Computed values

With LC-ωPBE-D3(BJ)/SMD//B3LYP-D4 with no outer waters and a literature proton hydration energy, we obtain for the aqueous half-reaction [WOCl₂(OH)(H₂O)₂] + e⁻ ⇌ [WCl₂(OH)₃(H₂O)]⁻ (remark: the same calculation in ωB97M-V/SMD missed its lab check; the method's mean absolute error on like measurements is 0.44 V) a standard electrode potential vs SHE of -0.60 V.
With ωB97M-V/SMD//B3LYP-D4 with no outer waters and a literature proton hydration energy, we obtain for the aqueous redox pair [Cu(C₄H₄O₄)(H₂O)₅] / [Cu(C₄H₄O₄)(H₂O)]⁻ + 4 H₂O (ligand, in any protonation state: succinate) (remark: this method missed its lab check; the method's mean absolute error on like measurements is 0.49 V) a standard electrode potential vs SHE of 0.39 V.
With ωB97M-V/SMD//B3LYP-D4 with no outer waters, we obtain for the electrode reaction [VO₂F₂(OH)]²⁻ + H⁺ + e⁻ = [VOF₂(OH)₂]²⁻ (aq) (remark: this method missed its lab check; the method's mean absolute error on like measurements is 0.49 V) a standard electrode potential vs SHE of 0.91 V.
Calculations on the aqueous half-reaction [TiO2Cl(OH)]²⁻ + H2O + H⁺ + e⁻ ⇌ [TiCl(OH)4]²⁻ with ωB97M-V/C-PCM//B3LYP-D4 with no outer waters (remark: the same calculation in ωB97M-V/SMD missed its lab check) yield a standard electrode potential vs SHE of 0.15 V.
With PBE0-D3(BJ)/SMD//B3LYP-D4 with 12 explicit outer waters, we obtain for the aqueous half-reaction [GeCl(OH)3] + 2 H⁺ + 2 e⁻ ⇌ [GeCl(OH)(H2O)] + H2O (remark: the method's mean absolute error on like measurements is 0.19 V) a standard electrode potential vs SHE of -0.18 V.
With PBE0-D3(BJ)/SMD//B3LYP-D4 with 12 explicit outer waters, we obtain for the cathodic half-reaction converting [Ru(C₂H₆O₇P₂)(H₂O)₄]⁺ to neutral [Ru(C₂H₆O₇P₂)(H₂O)₄] in aqueous media (ligand, in any protonation state: 1-hydroxyethane-1,1-diphosphonate) (remark: the method's mean absolute error on like measurements is 0.19 V) a standard electrode potential vs SHE of -0.11 V.
Calculations on the electrochemical reduction of [TeOF(OH)₄]⁻(aq) to [TeOF(OH)₂]⁻(aq) + 2 H₂O by 2 e⁻ and 2 H⁺ with PBE0-D3(BJ)/SMD//B3LYP-D4 with no outer waters (remark: the same calculation in ωB97M-V/SMD missed its lab check; the method's mean absolute error on like measurements is 0.38 V) yield a standard electrode potential vs SHE of 1.06 V.
With ωB97M-V/SMD//B3LYP-D4 with no outer waters and a literature proton hydration energy, we obtain for the aqueous half-reaction [Cr(NH3)(H2O)5]³⁺ + e⁻ ⇌ [Cr(NH3)(H2O)5]²⁺ (remark: this method missed its lab check; the method's mean absolute error on like measurements is 0.49 V) a standard electrode potential vs SHE of 0.41 V.
With r2SCAN-D4/SMD//B3LYP-D4 with no outer waters, we obtain for the electrochemical reduction of [As(C₂O₄)(OH)₄]⁻(aq) to [As(C₂O₄)(OH)₂]⁻(aq) + 2 H₂O by 2 e⁻ and 2 H⁺ (ligand, in any protonation state: oxalate) (remark: the same calculation in ωB97M-V/SMD missed its lab check; the method's mean absolute error on like measurements is 0.26 V) a standard electrode potential vs SHE of 0.39 V.
Calculations on aqueous [SbOF₄(OH)]²⁻ + 2 H⁺ + 2 e⁻ → [SbF₄(OH)]²⁻ + H₂O with r2SCAN-D4/SMD//B3LYP-D4 with 12 explicit outer waters (remark: the method's mean absolute error on like measurements is 0.30 V) yield a standard electrode potential vs SHE of 0.52 V.
Calculations on the aqueous half-reaction [TiOCl3(OH)]²⁻ + H2O + H⁺ + e⁻ ⇌ [TiCl3(OH)2(H2O)]²⁻ with PBE0-D3(BJ)/SMD//B3LYP-D4 with 12 explicit outer waters (remark: the method's mean absolute error on like measurements is 0.19 V) yield a standard electrode potential vs SHE of -0.03 V.
Calculations on aqueous [AsO₂(C₂O₄)(OH)]²⁻ + 2 H⁺ + 2 e⁻ → [AsO(C₂O₄)(OH)]²⁻ + H₂O (ligand, in any protonation state: oxalate) with ωB97M-V/SMD//B3LYP-D4 with 12 explicit outer waters (remark: the method's mean absolute error on like measurements is 0.19 V) yield a standard electrode potential vs SHE of 0.43 V.
Calculations on the electrochemical reduction of [Sn(C₆H₄O₂)(OH)₃(H₂O)]⁻(aq) to [Sn(C₆H₄O₂)(OH)]⁻(aq) + 3 H₂O by 2 e⁻ and 2 H⁺ (ligand, in any protonation state: catecholate) with r2SCAN-D4/SMD//B3LYP-D4 with no outer waters (remark: the same calculation in ωB97M-V/SMD missed its lab check; the method's mean absolute error on like measurements is 0.26 V) yield a standard electrode potential vs SHE of 0.14 V.
Calculations on the aqueous half-reaction [Ce(C6H5O7)(H2O)5]⁺ + H2O + e⁻ ⇌ [Ce(C6H5O7)(H2O)6] (ligand, in any protonation state: citrate) with LC-ωPBE-D3(BJ)/SMD//B3LYP-D4 with no outer waters and a literature proton hydration energy (remark: the same calculation in ωB97M-V/SMD missed its lab check; the method's mean absolute error on like measurements is 0.44 V) yield a standard electrode potential vs SHE of 1.72 V.
Calculations on the electrode reaction [TiF₅(OH)]²⁻ + H⁺ + e⁻ = [TiF₅(H₂O)]²⁻ (aq) with PBE0-D3(BJ)/SMD//B3LYP-D4 with no outer waters (remark: the same calculation in ωB97M-V/SMD missed its lab check; the method's mean absolute error on like measurements is 0.38 V) yield a standard electrode potential vs SHE of -0.67 V.
Calculations on the aqueous half-reaction [WO2Cl(OH)(H2O)2] + H⁺ + e⁻ ⇌ [WOCl(OH)2(H2O)2] with ωB97M-V/C-PCM//B3LYP-D4 with no outer waters (remark: the same calculation in ωB97M-V/SMD missed its lab check) yield a standard electrode potential vs SHE of -0.18 V.